DFT results

According to r2SCAN+rVV10, the etch step (*Si)GeH2Cl → *SiH + GeHCl(g) (GeHCl leaving) on Si(111), with one H on each top Si atom (1.15 nm² cell) has an outward surface dipole change per cell from before to after the step, with any gas-phase product removed of 0.18 e Å.
According to r2SCAN+rVV10, tetragonal ZrO2 (P42/nmc) whose cation sites are 6.25% Al and 6.25% Ga and whose O sites are 3.12% vacant for charge compensation (stress-free, one quasi-random Zr28Al2Ga2O62 cell) (remark: not checked against measurements; the tetragonal cell is distorted, and is tetragonal only on average) has a smallest of the three pseudocubic lattice parameters of 5.051 Å, a length of the middle pseudocubic axis of 5.075 Å and a long-axis lattice parameter of the pseudocubic cell of 5.175 Å.